DFT results

We ran r2SCAN molecular dynamics on the recoil ejection of HfCl from the surface of aminated monoclinic HfO2(001), with 3.8 bridging NH2 and 3.8 bridging OH per nm², then modified (NH2 replaced by Cl: 3.8 per nm²) (kick along the outward normal to the group HfCl as a whole with ligands that it shared with its neighbours, which has 5 Hf-O and 1 Cl-Hf bonds to the surface and whose Hf lies 2.26 Å below the highest atom, 1.06 nm² cell at 0 K, one trajectory after a recoil of 14.53 eV, the departing fragment being the kicked atoms with any ligands that hung on them, less any that have broken away) (remark: may be off, as the trajectory didn't conserve energy well) and found that its surface-ward force on the departing fragment at 14.8 fs is 5.69 eV/Å, its surface-ward force on the departing fragment at 31.3 fs is 5.99 eV/Å, its surface-ward force on the departing fragment at 49.3 fs is 5.30 eV/Å, its surface-ward force on the departing fragment at 71.8 fs is 4.15 eV/Å, its surface-ward force on the departing fragment at 98.8 fs is 1.82 eV/Å and its surface-ward force on the departing fragment at 132.25 fs is 0.98 eV/Å.